DFT results

1. Fm-3m Au(111) on a Pm-3m Mg₃NF₃(100) substrate, fit 2: r2SCAN+rVV10 shortest distance across 2.44 Å, interface dipole 1.50 eV
2. P4/mmm CoPt(001) on a Pnma Cr₃C₂(001) substrate: r2SCAN+rVV10 shortest distance across 2.33 Å